Computed values

S diffusion along the coherent interface of Ir(111) with Ru(0001) (1:1 surface unit cells, twist angle 0°, in-plane strain in Ru of 0.5% and 0.5%) was studied in DFT-r2SCAN (remark: this method missed its lab check; an idealized interface), where its vacancy-mediated migration barrier of substitutional S on Ir sites along [-101], as an S–vacancy pair equals 1.91 eV, its vacancy-mediated migration barrier of substitutional S on Ir sites along [1-21], as an S–vacancy pair equals 1.91 eV, its S interstitial/interstitialcy migration energy, [-101] direction equals 0.98 eV and its S interstitial/interstitialcy migration energy, [1-21] direction equals 0.98 eV.